Computed values

hybrid DFT (HSE06) run on an O vacancy near the interface of HfO2 on GaN(0001), 1.5 Å into the amorphous HfO2 from interface 2, the N face, (000-1), of GaN against HfO2, at a site bonded to 3 Hf (remark: one site in one model; shallow levels aren't counted; a nearby site is lower; a lower state of another sort isn't counted; the defect moves or rebonds away from this site; a lower structure may be missing) finished: preferred charge state in the p-type limit (Fermi level at the GaN VBM) = 2 e, lowest-energy charge state with the Fermi level at the GaN CBM = 0.00 e
DFT (r2SCAN) run on N vacancy plus H close to the interface between Si3N4 and a polar face of GaN, 1.4 Å into the amorphous Si3N4 from interface 2, the N face, (000-1), of GaN against Si3N4 (remark: one site in one model; shallow levels aren't counted; the passivant doesn't stay bonded at the defect; its depth differs with its charge) finished: preferred charge state in the p-type limit (Fermi level at the GaN VBM) = 2 e, lowest-energy charge state with the Fermi level at the GaN CBM = 0.00 e
HISS run on interstitial H near the pseudomorphic Al0.5Ga0.5N/GaN(0001) interface, 2.7 Å into the GaN from interface 1, the Ga face, (0001), of GaN against Al0.5Ga0.5N, bonded to 1 N at charge +1, bonded to 3 Ga at charge -1 (remark: one site in one model; shallow levels aren't counted; its depth differs with its charge) finished: preferred charge state in the p-type limit (Fermi level at the GaN VBM) = 1 e, lowest-energy charge state with the Fermi level at the GaN CBM = -1 e
HISS run on a Ga vacancy with added 2 H near the interface of SiO2 on the polar faces of GaN, 3.3 Å into the GaN from interface 1, the Ga face, (0001), of GaN against SiO2 (remark: one site in one model; shallow levels aren't counted; a broken-symmetry spin state) finished: preferred charge state in the p-type limit (Fermi level at the GaN VBM) = 1 e, lowest-energy charge state with the Fermi level at the GaN CBM = -1 e